First-principles data

- Pt5Cu in P4/mmm, (110) surface, 3.9 Å film: DFT-LDA (remark: doubtful: it includes the strain energy of another functional's geometry) surface energy γ 2.5 J/m^2